Computed values

1. In$_{6}$O in R$\bar{3}$m: HSE06 enthalpy of formation -0.2 eV atom⁻¹
2. dinickel phosphide in I4/mcm: SCAN+rVV10 enthalpy of formation -0.3 eV atom⁻¹ [experiment: Ni2P (P-62m): formation enthalpy = -44 kcal/mol, or -0.636 eV/atom (298 K)]
3. WTaSi4C6 in P3m1: rSCAN (remark: doubtful: it includes the strain energy of another functional's geometry) enthalpy of formation 0.0 eV atom⁻¹
4. NiRuTiSi$_{3}$ in Pm: HSE06 enthalpy of formation -0.6 eV atom⁻¹
5. InAg$_{2}$BaSe$_{4}$ in I$\bar{4}$2m: LDA enthalpy of formation -0.7 eV atom⁻¹
6. InAu$_{3}$ in I4/mmm: r²SCAN enthalpy of formation -0.1 eV atom⁻¹
7. Pd$_{4}$MnZr$_{3}$ in P4/mmm: MACE-MPA-0 (machine-learned potential) enthalpy of formation -0.6 eV atom⁻¹
8. Ru$_{5}$Fe$_{3}$ in P2/m: HSE06 (remark: doubtful: it includes the strain energy of another functional's geometry) enthalpy of formation 0.2 eV atom⁻¹